DFT results

K<sub>3</sub>In<sub>5</sub>Se<sub>8</sub> [P422, no. 89] by r²SCAN+rVV10 => avg. Bader charge (K) 0.80 e, avg. Bader charge (In) 1.02 e, avg. Bader charge (Se) -0.94 e
MnRhPtCu [F-43m, no. 216] by r2SCAN => volume 13.6 A^3/atom
Rb<sub>2</sub>PaW<sub>3</sub>O<sub>12</sub> [R-3m, no. 166] by r2SCAN => volume-normalized absorption cross section of a small nanosphere in water (400–700 nm) 0.39 μm²/μm³, volume-normalized absorption cross section of a small nanosphere in water (700–1350 nm) 1.4 μm²/μm³
Y<sub>2</sub>Ga<sub>3</sub>Ge<sub>2</sub> [C2/m, no. 12] by r2SCAN => plasma frequency ω<sub>p</sub> 4.49 eV, √⟨v_F²⟩ 7.56 ×10⁵ m/s, ρ·λ 19.5 ×10⁻¹⁶ Ω m², minimum plasma frequency 4.13 eV, maximum plasma frequency 4.90 eV, resistivity scaling figure of merit ρλ for the best axis 17.3 ×10⁻¹⁶ Ω m²
CuSeO<sub>4</sub> [P-1, no. 2] by r²SCAN+U => volume 13.7 A^3/atom
MnIrPtAl [I-4m2] by r2SCAN => plasma frequency ω<sub>p</sub> 3.67 eV, √⟨v_F²⟩ 6.11 ×10⁵ m/s, ρ·λ 23.3 ×10⁻¹⁶ Ω m², minimum plasma frequency 3.07 eV, maximum plasma frequency 4.64 eV, resistivity scaling figure of merit ρλ for the best axis 15.3 ×10⁻¹⁶ Ω m²
Au3NbSe4 [P-43m] by r²SCAN+rVV10 => energy above hull (E<sub>hull</sub>) 106 meV atom⁻¹, E<sub>coh</sub> 3.95 eV atom⁻¹, crystallographic density D<sub>x</sub> 7.68 g/cm^3, energy of formation including the spin-orbit interaction -0.318 eV atom⁻¹
Rb<sub>2</sub>Tb<sub>2</sub>NpS<sub>6</sub> [C2/m, no. 12] by r²SCAN+rVV10 => net magnetic moment excluding 4f moments 0.00 μB per formula unit
ZrO<sub>2</sub> [Pbca, no. 61] by r2SCAN => shear modulus of elasticity 70.1 GPa, E 186 GPa, Poisson's ratio (μ) 0.33, crystallographic density D<sub>x</sub> 5.11 g/cm^3, bulk modulus under hydrostatic loading 178 GPa, universal anisotropy 0.81 [experiment: bulk modulus = 220 GPa (high-pressure orthorhombic-I, powder, isothermal, zero-pressure value from 10-25 GPa data, derivative assumed 5, static compression); ZrO2 (baddeleyite, P21/c): shear modulus = 97 GPa; ZrO2 (monoclinic, P21/c): density = 5.65 g/cm³; ZrO2 (phase not stated): Young's modulus = 200 GPa (structural ceramic), Poisson's ratio = 0.31 (engineering ceramic)]
Ra<sub>2</sub>PaAmO<sub>6</sub> [Fm-3m, no. 225] by r2SCAN => net magnetization 0.00 μ_B/atom
RbPbScF<sub>6</sub> [Imma, no. 74] by r²SCAN shifted to the HSE06 gap+SOC => direct-transition absorption onset at α = 1 × 10⁴ cm⁻¹ 5.44 eV, computed absorption onset energy minus bandgap 0.28 eV, direct-transition absorption onset at α = 10 × 10⁴ cm⁻¹ 5.71 eV, direct-transition absorption coefficient α(589 nm) 0.00 per μm, photovoltaic efficiency limit of a 0.5 μm film from direct optical transitions 0.0 %
Rb<sub>2</sub>TlScF<sub>6</sub> [R-3, no. 148] by r2SCAN => volume 19.3 A^3/atom